[PBE] Ni₂O₅P (I4₁/amd, tetragonal): largest local moment = 1.25 μ_B, magnetization = 0.00 T, spin polarization ratio at the Fermi energy (absolute value) = 0.0 %, energy of the lowest non-ferromagnetic order relative to the ferromagnetic state = -25 meV per magnetic atom
[r²SCAN] Eu3SbN (Pm-3m): bulk modulus = 58 GPa
[AFQMC on cohesion (with the RPA's size correction)] silver copper selenide (AgCuSe) (Cmcm, orthorhombic): auxiliary-field QMC cohesive energy E_coh = 3.10 eV per atom, proportion of the cohesion energy arising from correlation effects = 56 %
[r²SCAN+D4] bismuth oxide fluoride (BiOF) (R3̄m, rhombohedral): formation energy per atom = -1.96 eV per atom